gaseous AgEt was studied in PBE0-D3(BJ), where its Ag-C distance (centre to ligand) equals 2.109 Å, its intrinsic atomic orbital charge on the central Ag equals 0.26 e and its Bader charge on the central Ag equals 0.16 e. gaseous Ag(dmp) (dmp: 3-dimethylaminopropyl) was studied in PBE0-D3(BJ), where its Ag-C distance (centre to ligand) equals 2.126 Å, its Ag-N distance (centre to ligand) equals 2.732 Å, its intrinsic atomic orbital charge on the central Ag equals 0.33 e and its Bader charge on the central Ag equals 0.22 e.